{"formula": "Ru(0001) slab with an ordered (2×2) overlayer of O adatoms in threefold hcp positions (¼ monolayer)", "case": "surface Ru atom (bonded to O and 9 Ru, and to I of the adsorbate; 1.1 Å below the adsorbate-free surface's top heavy atom; one of 3 alike) beside intact adsorbed TiI4, θ = 0.99 nm⁻²", "xc": "r2SCAN ΔSCF on r2SCAN+rVV10 geometries", "remark": "its lab check passed, but had no case like this; partly dissociated, with a bond stretched by over 18%; at best metastable, as a reacted form is lower; a bond of the surface opens", "core-level Ru 3d5/2 binding energy (from the Fermi level, calibrated to one measured line) [eV]": 280.12, "core-level Ru 3d5/2 binding-energy shift (relative to the substrate's own line) [eV]": 0.13, "initial-state part of the Ru 3d5/2 shift (relative to the substrate's own line) [eV]": 0.19, "final-state (screening) part of the Ru 3d5/2 shift (relative to the substrate's own line) [eV]": -0.06}
{"formula": "bare RuAl(110)", "case": "surface Ru atom (bonded to 6 Al and 4 Ru, and to N of the adsorbate; 0.1 Å above the adsorbate-free surface's top heavy atom; one of 2 alike) beside intact adsorbed N2H4, coverage 1.00 per nm²", "xc": "RPBE ΔSCF on r2SCAN+rVV10 geometries", "remark": "its lab check passed, but had no case like this; its calibration, in a metal, may not carry over", "core-level Ru 3d5/2 binding energy (from the Fermi level, calibrated to one measured line) [eV]": 278.90}